Calculated properties

| formula | case | theory | remark | result |
|---|---|---|---|---|
| Pca2_1 HfO2 (001) slab in vacuum (4 cation layers) | 2 adsorbed H2O per face in a 26 Å² cell, negative face given 1 H⁺ taken from the positive face, polar direction c | PBEsol on r2SCAN+rVV10 geometries | not checked against measurements | surface energy σ (mean of both faces, relative to the crystal and free H2O at 0 K) -0.29 J m⁻²; relative energy ΔE taking the bulk m-phase (P21/c) and isolated H2O at 0 K as zero -59.4 meV per cation; bulk energy of the parent phase with respect to monoclinic P21/c bulk 60.0 meV per cation |
| a free-standing (100) film of 6 cation layers cut from polar orthorhombic (Pca21) ZrO2 | polar axis c, with 2 × (O replaced by NH) on each face per 26 Å² cell | PBEsol on r2SCAN+rVV10 geometries | not checked against measurements | surface energy σ (mean of both faces, relative to the crystal and free NH3 and H2O at 0 K) 2.69 J m⁻²; E_rel w.r.t. bulk monoclinic P21/c, NH3(g) and H2O(g) at 0 K 772.3 meV per cation; bulk energy of the parent phase with respect to monoclinic P21/c bulk 52.3 meV per cation; E_sub per O replaced by NH (referenced to the clean slab, NH3 consumed, H2O formed, negative if favored) 0.990 eV |